When PbCdSe2 in No. 31 is calculated with PET-MAD-S 1.6 (machine-learned potential) (remark: without LO-TO splitting), the highest zone-center phonon is 181 cm⁻¹.

We ran PBEsol on VRuSi in No. 216 (remark: without LO-TO splitting) and found that its highest zone-center phonon is 292 cm⁻¹.

We ran PET-OMat-S (machine-learned potential) on Zn5HgS6 in No. 156 (remark: without LO-TO splitting) and found that its highest zone-center phonon is 333 cm⁻¹.

When FeCo8Ni in No. 156 is calculated with PET-OMat-S (machine-learned potential) (remark: without LO-TO splitting), the highest zone-center phonon is 276 cm⁻¹.